DFT-PBEsol predicts that a (101)-oriented film of Ru$_{2}$LaSb$_{2}$ (≈8-Å-thick layer with the outermost Sb substituted by Bi, indices in the ordered crystal's lattice basis) has a density of states within about 0.2 eV of the Fermi level of 0.742 states/eV per atom.

TM gives a neutral Al vacancy (V$_{\mathrm{Al}}$) (site 3 of 4) in Al$_{8}$Hf$_{3}$Sc (P3m1) (36-atom supercell, referenced to the pure elements) (remark: doubtful: it includes the strain energy of another functional's geometry) a formation energy of 2.16 eV.

DFT-PBEsol gives the (100) surface plane of RhTa (Pmma) (film 6.8 angstroms in thickness) a surface energy of 2.62 J/m².

PBEsol+DMFT predicts that the (001) surface of NbWB (Cmcm) (4.7 Å film) has a largest lasting moment of a d shell in the paramagnet of 0.064 μB, a largest instantaneous moment of a d shell of 1.700 μB and a mass enhancement of the quasiparticles of 1.040.

DFT-PBEsol predicts that ZrAu2Al (P63/mmc) has a volume of 18.1 Å³ per atom.

DFT (LDA) predicts that Ga substituting for Al in AgAlTe2 (I-42d) (1 in 8) has a substitution energy of 0.40 eV.

DFT-r2SCAN predicts that V$_{2}$BiYO$_{8}$ (I-4m2) has a bulk modulus of 133 GPa.

DFT-HSE06 predicts that the (001) surface plane of InPd$_{2}$Sb (P2$_{1}$/c) (film 9.2 angstroms in thickness) has a work function of 4.40 eV.